Formula	Space group	Functional	Result
intermetallic TiRhPd2	P4/mmm	DFT-r2SCAN	⟨ε2^inter⟩ (800–2500 nm) 32
Sr3ZrSi2O9	P21/c	DFT-r2SCAN	DOS effective mass md* of the conduction band 1.4 m_0; CB effective density of states at room temperature 4.3e+19 cm⁻³; ΔE to next CB 0.07 eV; hole effective mass mh* 6.3 m_0; valence band DOS mass 6.7 m_0; 300 K effective density of valence-band states NV 4.3e+20 cm⁻³